A (110)-oriented surface of Gd3MgHO5 (space group Cmc21) was studied in r²SCAN, where its ionization potential equals 4.9 eV.
Cu4Si (space group Cmcm) was studied in r²SCAN, where its density equals 8.10 g/cm³, its energy above competing phases equals 39 meV/atom, its cohesive energy equals 4.09 eV/atom and its states at Fermi level equals 0.29 per eV per atom. Measurements on Cu4Si (phase not stated) find a density of 7.53 g/cm³.
SrPd3O6 (space group Cmmm) was studied in HSE, where its calculated band gap equals 1.0 eV.
Within r2SCAN+rVV10, Sn3O2F2 (space group Cmc21) is found to have a bulk modulus of 27 GPa.
Within HSE, Al2Se3 (space group Imm2) is found to have a calculated band gap of 2.5 eV. Measurements on Al2Se3 (wurtzite, P63mc) find a band gap of 3.1 eV (298 K).
Within r²SCAN, Y6Sc13Pt45 (space group R3m) (remark: the magnetic order is undecided) is found to have a largest atomic moment of 0.09 μB, a magnetisation of 0.01 T and a size of the spin polarisation at Fermi level of 4 %.
Ir3AuSn4 (space group P63/mmc) was studied in r²SCAN, where its volume equals 20 Å³/atom.
Within r²SCAN, Hf2Ti6N7 (space group Fm-3m) is found to have a volume of 11 Å³/atom.
Within r²SCAN, a (211)-oriented surface of Ca4MgSn3 (space group I4/mcm) is found to have a work function of 3.1 eV.
NaSr3SiS3 (space group Pban) (gap: HSE06, wavelength: 589, thickness: 500) was studied in r2SCAN with independent particles and HSE06's gap, where absorption reaches 1 per μm (remark: by direct transitions alone, 0.25 eV above the indirect gap), where its photon energy at which absorption reaches 1 per μm equals 1.77 eV.
Within r²SCAN, ZnGeWO6 (space group P312) is found to have a formation energy of -1.9 eV/atom.
Within the study of a defect (r2SCAN+rVV10, against HSE06's band edges, with one trapped carrier's self-interaction removed), substitutional Te on the I site (Te_I) in GeI2 (space group Fddd) is found to have a defect's formation energy in mid-gap, under the growth that favours it of -0.25 eV.
Within the study of a defect (r2SCAN, against HSE06's band edges), a H interstitial defect (H_i) in MgBe2Zn2Po5 (space group C2) is found to have a defect's formation energy in mid-gap, under the growth that favours it of 1.63 eV.
Substitutional Na on the Cd site (Na_Cd) in Cd4ZnBe3S8 (space group C2) was studied in the study of a defect (r2SCAN+rVV10, against HSE06's band edges, with one trapped carrier's self-interaction removed), where its defect's formation energy in mid-gap, under the growth that favours it equals 0.19 eV.
A (100)-oriented surface of Ac3SnC (space group Pm-3m) was studied in r2SCAN+rVV10, where its surface energy equals 0.7 J/m2.
Within r²SCAN, Ba4O(O2)3 (space group I4/mmm) is found to have a formation energy of -2.2 eV/atom.